reaction H₂NO(g) + e⁻ → NH₂⁺(g) + O(g) + 2e⁻ by PBE0-D3(BJ)//ωB97X-D3(BJ) (remark: not checked against measurements) → thermochemical threshold energy at 0 K 15.05 eV
gas-phase dissociative ionization e⁻ + Hf(NEt2)4 → Hf(NEt2)3⁺ (rearranged) + NEt2 + 2 e⁻ by PBE0-D3(BJ)//ωB97X-D3(BJ) (remark: not checked against measurements) → thermochemical threshold energy at 0 K 8.52 eV
loss of F⁻ from SiHFClI on gas-phase electron attachment to leave neutral SiHClI by PBE0-D3(BJ)//ωB97X-D3(BJ) (remark: not checked against measurements) → thermochemical threshold energy at 0 K 2.98 eV
gas-phase dissociative electron attachment e⁻ + Hf(MeCp)(NMe2)2 → Hf(NMe2)2 + MeCp⁻ by r2SCAN-D4//ωB97X-D3(BJ) (remark: not checked against measurements) → thermochemical threshold energy at 0 K 2.80 eV
OH⁻ formation from CF₃OH by gas-phase DEA with loss of neutral CF₃, parent molecule: trifluoromethanol by B2GP-PLYP-D3(BJ)//ωB97X-D3(BJ) (remark: not checked against measurements) → thermochemical threshold energy at 0 K 3.01 eV
dissociative electron attachment to gas-phase Co(CO)(NO)(PH₃) producing Co(NO)(PH₃)⁻ and CO by CCSD(T)//ωB97X-D3(BJ) (remark: not checked against measurements; some of this molecule's thresholds have a large triples correction) → thermochemical threshold energy at 0 K 1.18 eV
dissociative electron attachment to gas-phase RuCl₂(CO) producing RuCl₂⁻ and CO by r2SCAN-D4//ωB97X-D3(BJ) (remark: not checked against measurements) → thermochemical threshold energy at 0 K -0.77 eV
the gas-phase dissociative ionization e⁻ + Ta(NtBu)F2 → Ta(NtBu)F + F⁺ + 2 e⁻ by B2GP-PLYP-D3(BJ)//ωB97X-D3(BJ) (remark: not checked against measurements) → thermochemical threshold energy at 0 K 24.00 eV
gas-phase dissociative ionization e⁻ + Si(OMe)3(OiPr) → Si(OMe)3⁺ + OiPr + 2 e⁻ by r2SCAN-D4//ωB97X-D3(BJ) (remark: not checked against measurements) → thermochemical threshold energy at 0 K 11.27 eV
the gas-phase dissociative electron attachment e⁻ + CH2I → CHI⁻ + H by CCSD(T)//ωB97X-D3(BJ) (remark: not checked against measurements) → thermochemical threshold energy at 0 K 2.68 eV
loss of Cl⁻ from GaCl₂(OH₂) on gas-phase electron attachment to leave neutral GaCl(OH₂) by CCSD(T)//ωB97X-D3(BJ) (remark: not checked against measurements) → thermochemical threshold energy at 0 K -1.25 eV
gas-phase dissociative electron attachment e⁻ + C3H6 → allyl⁻ + H, parent molecule: propene, allyl: allyl radical by B2GP-PLYP-D3(BJ)//ωB97X-D3(BJ) (remark: not checked against measurements) → thermochemical threshold energy at 0 K 3.18 eV
the gas-phase ion-pair formation e⁻ + Me2NNH2 → CH3NNH2⁺ + CH3⁻ + e⁻, parent molecule: 1,1-dimethylhydrazine by ωB97M-V//ωB97X-D3(BJ) (remark: not checked against measurements) → thermochemical threshold energy at 0 K 9.62 eV
gas-phase dissociative electron attachment e⁻ + Si(tBu)F3 → SiF3 + tBu⁻ by B2GP-PLYP-D3(BJ)//ωB97X-D3(BJ) (remark: not checked against measurements) → thermochemical threshold energy at 0 K 4.00 eV
gas-phase dissociative electron attachment e⁻ + SiEtF → SiEt⁻ + F by ωB97M-V//ωB97X-D3(BJ) (remark: not checked against measurements) → thermochemical threshold energy at 0 K 5.61 eV
gas-phase dissociative ionization e⁻ + WCp2H2 → WCpH2 + Cp⁺ + 2 e⁻ by r2SCAN-D4//ωB97X-D3(BJ) (remark: not checked against measurements; a ground state's spin is unsure) → thermochemical threshold energy at 0 K 13.50 eV